Calculated properties

In substituting for Hf (site 1 of 2) in Hf2GeSiO8 (I-4) (1 in 4) was studied in AM05, where its total spin moment per cell equals 1 μ_B and its maximum local spin moment equals 0.084 μ_B.

Within optB86b-vdW, a two-dimensional (2D) nanosheet of brucite MgH2O2 (No. 164) (3 layers thick) is found to have a direction-averaged hole mass m_h (harmonic mean) of 1.019 m_e.

Within PBE, a neutral B interstitial in MoN (P63/mmc) (32-atom cell, Mo-rich) (remark: doubtful: it includes the strain energy of another functional's geometry) is found to have a defect formation energy of 4.85 eV.

Within PBE, the (100) surface of PbCdTe2 (Pmn21) (9.1 Å film) is found to have an E_vac − E_VBM of 5.09 eV.